Calculated properties

ωB97M-V/SMD//B3LYP-D4 with no outer waters gives aqueous [Zn(C2H4O7P2)(H2O)3]²⁻ (distorted trigonal bipyramidal, singlet, ligand bound by 2 phosphoryl O, protonated at alcohol O; ligand, in any protonation state: 1-hydroxyethane-1,1-diphosphonate) an IAO charge on Zn of 1.56 e, an intrinsic atomic orbital charge on the 1-hydroxyethane-1,1-diphosphonate ligand of -3.53 e, an average IAO charge per water ligand of -0.01 e and an IAO partial charge of the most positively charged hydrogen atom of 0.438 e.